DFT results

RhCo in I4_1/amd; LDA; magnetic moment: 0.8 μB per atom
CoNi3Al3(1 0 0) in Imm2, t_film = 6.6 Å; r2SCAN; surface energy: 2.0 J/m²
Sn2GeSi(10-10) in P-3m1, hydrogen-terminated film, 3.7 Å thick; HSE06; electron affinity: 3.7 eV
FeCoPt(11-20) in P-6m2, t_film = 10.2 Å; AM05; work function: 4.8 eV